{"compound": "fluorinated α-Al2O3(0001), with 5.1 terminal F and 5.1 bridging F per nm²", "system": "recoil ejection of AlF from the surface, kick along the outward normal to the group AlF as a whole, which has 2 Al-O and 1 Al-F bonds to the surface and whose Al lies 1.61 Å below the highest atom, 1.37 nm² cell at 0 K, one trajectory after a recoil of 14.15 eV", "method": "r2SCAN molecular dynamics", "force pulling the AlF fragment back toward the surface at 7.04 fs [eV/Å]": 6.14, "force pulling the AlF fragment back toward the surface at 14.48 fs [eV/Å]": 7.39, "force pulling the AlF fragment back toward the surface at 23.37 fs [eV/Å]": 6.68, "force pulling the AlF fragment back toward the surface at 37.62 fs [eV/Å]": 1.52, "force pulling the AlF fragment back toward the surface at 50.63 fs [eV/Å]": 1.06, "force pulling the AlF fragment back toward the surface at 66.79 fs [eV/Å]": 0.35}
{"compound": "the reaction Ru(C6H6)* → Ru* + C6H6* on Ru(10-11)", "method": "rev-vdW-DF2", "remark": "an earlier saddle may be higher", "Ru–C distance in the transition state, breaking bond [Å]": 3.09, "ν‡ (magnitude of the imaginary frequency, fixed slab) [1/cm]": 61, "net charge on the adsorbate at the saddle point (Bader partitioning) [e]": -0.51, "change in forward activation energy on including zero-point energy [eV]": 0.02}